[PBEsol] Ge₂BiSbTe₅ (Cm), (010) surface, 6.2 Å thick film (remark: doubtful: it includes the strain energy of another functional's geometry): surface energy σ = 0.18 J m-2
[SevenNet-l3i5 (machine-learned potential)] W₃GeSi₅ (Fmm2), (010) surface, 13.8 Å thick film: surface energy σ = 1.69 J m-2
[r2SCAN+rVV10] GdC2 (I4/mmm), (110) surface, 10.4 Å film (remark: not the ground state; doubtful: it includes the strain energy of another functional's geometry): surface energy σ = 0.93 J m-2
[r2SCAN] palladium nickel germanide (PdNiGe) (Amm2), (010) surface, 22.2 Å thick film (remark: doubtful: it includes the strain energy of another functional's geometry): surface energy σ = 1.71 J m-2
[r2SCAN] zirconium tantalum carbide (ZrTa₂C₃) (P-3m1), (10-10) surface, 11.0 Å thick film: surface energy σ = 3.74 J m-2
[PBEsol] cuprite copper(I) oxide, (111) surface, 12.2 Å thick film: surface energy σ = 0.93 J m-2
[LDA] nickel cobalt silicide (NiCo₂Si₆) (Immm), (100) surface, 5.7 Å thick film (remark: doubtful: it includes the strain energy of another functional's geometry): surface energy σ = 2.03 J m-2
[PBEsol] wurtzite CdTe (P63mc), (10-10) surface, 11.8 Å film (remark: doubtful: it includes the strain energy of another functional's geometry): surface energy σ = 0.23 J m-2
[MACE-MPA-0 (machine-learned potential)] GeSnO₄ (Cmmm), (010) surface, 6.6 Å thick film: surface energy σ = 0.90 J m-2
[optB88-vdW] Pb₂SSe (P4/mmm), (110) surface, 12.0 Å thick film (remark: doubtful: it includes the strain energy of another functional's geometry): surface energy σ = 0.37 J m-2
[LDA] gallium aluminum antimonide (Ga₄AlSb₅) (Imm2), (100) surface, 6.6 Å thick film (remark: doubtful: it includes the strain energy of another functional's geometry): surface energy σ = 0.69 J m-2
[PBE] antifluorite potassium sulphide, (111) surface, 8.5 Å thick film (remark: doubtful: it includes the strain energy of another functional's geometry): surface energy σ = 0.17 J m-2